Calculated properties

Task: estimate the PBE+U result for Fe2GeO5 (space group I4_1/amd).
Answer: volume 12.5 Å³/atom

Task: estimate the r²SCAN+U+rVV10 result for RbVWBr6 (space group P-6m2).
Answer: net moment 0.00 μB/atom